Compound  System  Theory  Remark  Quadrupole coupling C_Q of ¹⁷O [MHz]
InGaZnO₄ in the amorphous state  O atom (bonded to 1 In, 1 Ga and 1 Zn; 3.45 Å from the defect) at an O vacancy (charge +2; the missing O was bonded to 1 In and 3 Zn; nearest metals Zn at 2.0 Å, Zn at 2.1 Å, In at 2.3 Å, Zn at 2.6 Å and In at 3.2 Å)  HSE06 on r2SCAN geometries  such values missed their lab check; a learned potential made the glass; the sign means little, as η is near 1  -3.05